First-principles data

K2Sn2S5 (C2/c) / BEEF-vdW / calculated least direct gap: 1.64 eV